Relaxed structures from a DFT study of Al(N(CH3)2)3 adsorbed on Al-terminated RuAl(100) precovered with 5.0 Cl per nm²

They can include metastable forms and reference structures, such as a clean host or a free molecule. Learned potentials proposed many of the starting structures, and made any amorphous part.

A slab (Al73C6Cl8H18N3Ru54), relaxed in rev-vdW-DF2 with the first 72 atoms held:
162
Lattice="12.6974 0 0 0 12.6974 0 0 0 27.5" pbc="T T F"
Al 0 0 6
Al 4.233 0 6
Al 8.465 0 6
Al 2.116 2.116 6
Al 6.349 2.116 6
Al 10.581 2.116 6
Al 0 4.233 6
Al 4.233 4.233 6
Al 8.465 4.233 6
Al 2.116 6.349 6
Al 6.349 6.349 6
Al 10.581 6.349 6
Al 0 8.465 6
Al 4.233 8.465 6
Al 8.465 8.465 6
Al 2.116 10.581 6
Al 6.349 10.581 6
Al 10.581 10.581 6
Ru 2.116 0 7.496
Ru 6.349 0 7.496
Ru 10.581 0 7.496
Ru 0 2.116 7.496
Ru 4.233 2.116 7.496
Ru 8.465 2.116 7.496
Ru 2.116 4.233 7.496
Ru 6.349 4.233 7.496
Ru 10.581 4.233 7.496
Ru 0 6.349 7.496
Ru 4.233 6.349 7.496
Ru 8.465 6.349 7.496
Ru 2.116 8.465 7.496
Ru 6.349 8.465 7.496
Ru 10.581 8.465 7.496
Ru 0 10.581 7.496
Ru 4.233 10.581 7.496
Ru 8.465 10.581 7.496
Al 0 0 8.993
Al 4.233 0 8.993
Al 8.465 0 8.993
Al 2.116 2.116 8.993
Al 6.349 2.116 8.993
Al 10.581 2.116 8.993
Al 0 4.233 8.993
Al 4.233 4.233 8.993
Al 8.465 4.233 8.993
Al 2.116 6.349 8.993
Al 6.349 6.349 8.993
Al 10.581 6.349 8.993
Al 0 8.465 8.993
Al 4.233 8.465 8.993
Al 8.465 8.465 8.993
Al 2.116 10.581 8.993
Al 6.349 10.581 8.993
Al 10.581 10.581 8.993
Ru 2.116 0 10.489
Ru 6.349 0 10.489
Ru 10.581 0 10.489
Ru 0 2.116 10.489
Ru 4.233 2.116 10.489
Ru 8.465 2.116 10.489
Ru 2.116 4.233 10.489
Ru 6.349 4.233 10.489
Ru 10.581 4.233 10.489
Ru 0 6.349 10.489
Ru 4.233 6.349 10.489
Ru 8.465 6.349 10.489
Ru 2.116 8.465 10.489
Ru 6.349 8.465 10.489
Ru 10.581 8.465 10.489
Ru 0 10.581 10.489
Ru 4.233 10.581 10.489
Ru 8.465 10.581 10.489
Al 2.109 2.098 11.931
Al 8.465 4.22 11.947
Al 4.228 4.274 11.937
Al 8.46 0.012 11.977
Al 6.391 2.09 11.957
Al 10.582 2.14 11.963
Al 12.688 4.241 11.955
Al 2.129 6.364 12.017
Al 6.332 6.372 11.98
Al 10.609 6.374 11.954
Al 0.032 8.472 12.029
Al 4.203 8.478 12.039
Al 8.444 8.465 11.975
Al 2.108 10.519 11.99
Al 6.321 10.563 11.986
Al 10.583 10.594 11.972
Al 4.247 12.672 11.956
Al 12.691 12.682 11.957
Ru 2.1 0 13.424
Ru 4.279 2.103 13.408
Ru 6.368 4.199 13.43
Ru 8.466 6.361 13.443
Ru 6.354 0.006 13.52
Ru 10.601 0.065 13.46
Ru 8.486 2.123 13.546
Ru 12.695 2.083 13.524
Ru 2.121 4.134 13.469
Ru 10.537 4.244 13.467
Ru 10.56 8.513 13.533
Ru 4.247 10.6 13.546
Ru 8.431 10.573 13.454
Ru 0.011 6.362 13.557
Ru 4.269 6.394 13.586
Ru 6.338 8.469 13.629
Ru 12.647 10.597 13.569
Ru 2.102 8.376 13.909
Al 4.279 4.192 14.678
Al 12.66 4.197 14.709
Al 10.555 6.36 14.731
Al 2.104 10.651 14.73
Al 4.203 0.052 14.854
Al 2.183 2.033 14.853
Al 8.415 4.269 14.89
Al 2.15 6.047 14.876
Al 6.42 6.285 14.884
Al 10.484 10.688 14.866
Al 8.501 12.674 14.874
Al 0.012 0.02 14.962
Al 6.391 2.092 14.959
Al 10.575 2.184 14.965
Al 8.47 8.466 14.964
Al 12.543 8.516 15.027
Al 6.367 10.637 14.971
Al 4.299 8.614 15.106
Al 2.026 7.94 16.572
Cl 3.283 1.15 16.808
Cl 7.262 5.327 16.849
Cl 9.611 11.795 16.791
N 2.206 5.992 16.9
H 0.2 5.233 17.037
H 4.341 6.011 16.96
H 2.557 10.622 16.959
Cl 0.098 0.317 17.133
Cl 6.579 2.001 17.123
Cl 10.429 2.887 17.064
Cl 8.678 8.394 17.145
N 0.199 8.455 17.05
N 3.69 8.781 17.125
H 0.581 10.567 17.143
Cl 6.397 11.048 17.12
H 3.603 4.402 17.161
H 1.488 4.045 17.347
H 11.773 6.638 17.261
C 3.497 5.483 17.408
C 1.187 5.098 17.496
C 3.284 10.123 17.63
H 5.283 7.46 17.725
C 0.04 9.788 17.685
H 11.675 10.079 17.691
H 4.148 10.791 17.716
C 12.022 7.54 17.833
H 11.074 8.047 18.053
C 4.653 8.254 18.14
H 5.331 9.063 18.443
H 3.561 5.558 18.506
H 1.081 5.262 18.582
H 2.788 10.036 18.612
H 0.393 9.777 18.731
H 12.493 7.241 18.784
H 4.131 7.872 19.033

A slab (Al73C6Cl8H18N3Ru54), relaxed in rev-vdW-DF2 with the first 72 atoms held:
162
Lattice="12.6974 0 0 0 12.6974 0 0 0 27.5" pbc="T T F"
Al 0 0 6
Al 4.233 0 6
Al 8.465 0 6
Al 2.116 2.116 6
Al 6.349 2.116 6
Al 10.581 2.116 6
Al 0 4.233 6
Al 4.233 4.233 6
Al 8.465 4.233 6
Al 2.116 6.349 6
Al 6.349 6.349 6
Al 10.581 6.349 6
Al 0 8.465 6
Al 4.233 8.465 6
Al 8.465 8.465 6
Al 2.116 10.581 6
Al 6.349 10.581 6
Al 10.581 10.581 6
Ru 2.116 0 7.496
Ru 6.349 0 7.496
Ru 10.581 0 7.496
Ru 0 2.116 7.496
Ru 4.233 2.116 7.496
Ru 8.465 2.116 7.496
Ru 2.116 4.233 7.496
Ru 6.349 4.233 7.496
Ru 10.581 4.233 7.496
Ru 0 6.349 7.496
Ru 4.233 6.349 7.496
Ru 8.465 6.349 7.496
Ru 2.116 8.465 7.496
Ru 6.349 8.465 7.496
Ru 10.581 8.465 7.496
Ru 0 10.581 7.496
Ru 4.233 10.581 7.496
Ru 8.465 10.581 7.496
Al 0 0 8.993
Al 4.233 0 8.993
Al 8.465 0 8.993
Al 2.116 2.116 8.993
Al 6.349 2.116 8.993
Al 10.581 2.116 8.993
Al 0 4.233 8.993
Al 4.233 4.233 8.993
Al 8.465 4.233 8.993
Al 2.116 6.349 8.993
Al 6.349 6.349 8.993
Al 10.581 6.349 8.993
Al 0 8.465 8.993
Al 4.233 8.465 8.993
Al 8.465 8.465 8.993
Al 2.116 10.581 8.993
Al 6.349 10.581 8.993
Al 10.581 10.581 8.993
Ru 2.116 0 10.489
Ru 6.349 0 10.489
Ru 10.581 0 10.489
Ru 0 2.116 10.489
Ru 4.233 2.116 10.489
Ru 8.465 2.116 10.489
Ru 2.116 4.233 10.489
Ru 6.349 4.233 10.489
Ru 10.581 4.233 10.489
Ru 0 6.349 10.489
Ru 4.233 6.349 10.489
Ru 8.465 6.349 10.489
Ru 2.116 8.465 10.489
Ru 6.349 8.465 10.489
Ru 10.581 8.465 10.489
Ru 0 10.581 10.489
Ru 4.233 10.581 10.489
Ru 8.465 10.581 10.489
Al 0.02 0.01 11.96
Al 8.467 0.011 11.965
Al 2.11 2.104 11.961
Al 6.377 2.129 11.99
Al 10.557 2.108 11.982
Al 8.464 4.221 11.995
Al 4.261 4.254 11.954
Al 12.68 4.256 11.95
Al 6.335 6.337 12.002
Al 10.564 6.314 11.958
Al 2.115 6.37 11.974
Al 0.008 8.483 11.962
Al 4.23 8.479 11.98
Al 8.437 8.45 11.971
Al 6.364 10.544 11.986
Al 2.145 10.592 11.996
Al 10.585 10.572 11.954
Al 4.208 12.689 11.96
Ru 4.209 2.117 13.431
Ru 10.567 8.459 13.435
Ru 6.344 12.666 13.443
Ru 0.016 2.128 13.452
Ru 2.11 4.245 13.468
Ru 8.419 6.317 13.549
Ru 0.012 6.393 13.507
Ru 4.202 6.362 13.521
Ru 2.076 8.491 13.548
Ru 0.039 10.627 13.489
Ru 4.26 10.625 13.533
Ru 10.59 12.651 13.461
Ru 2.117 0.019 13.592
Ru 8.472 2.138 13.639
Ru 6.389 4.213 13.601
Ru 10.563 4.182 13.55
Ru 6.358 8.448 13.566
Ru 8.489 10.544 13.553
Al 0.011 4.245 14.735
Al 4.216 4.215 14.716
Al 10.584 6.352 14.694
Al 4.211 8.498 14.758
Al 8.456 12.672 14.752
Al 4.271 0.063 14.875
Al 12.668 0.061 14.868
Al 6.286 2.046 14.877
Al 10.648 2.024 14.884
Al 8.477 8.407 14.884
Al 12.638 8.538 14.882
Al 10.639 10.524 14.865
Al 2.11 2.161 14.954
Al 6.258 6.33 14.989
Al 2.088 6.363 14.963
Al 2.167 10.599 15.001
Al 6.375 10.575 14.972
Al 8.507 4.279 15.071
Cl 11.644 9.604 16.845
Cl 11.477 1.044 16.882
Cl 5.387 1.258 16.872
H 4.13 5.155 16.983
N 6.009 6.199 17.013
Cl 2.08 2.49 17.117
H 5.582 4.092 17.107
N 8.706 4.514 17.107
H 10.525 5.682 17.108
Cl 1.754 6.379 17.144
H 4.325 7.516 17.195
Cl 2.43 10.596 17.167
Cl 6.595 10.763 17.15
H 10.768 3.917 17.266
Cl 8.742 7.938 17.288
H 5.934 8.33 17.308
H 8.898 2.403 17.44
C 5.147 5.053 17.413
C 10.114 4.758 17.549
H 7.24 3.018 17.614
C 5.364 7.43 17.567
C 8.295 3.252 17.802
Al 7.723 6.026 17.868
H 4.991 5.039 18.504
H 10.15 4.876 18.646
H 5.298 7.367 18.668
H 8.452 3.342 18.888
N 7.702 6 19.665
H 6.526 4.234 19.861
H 8.872 7.752 19.939
C 6.988 5.021 20.473
C 8.322 7.003 20.522
H 6.181 5.494 21.069
H 7.565 7.54 21.129
H 7.666 4.52 21.194
H 9.035 6.536 21.23
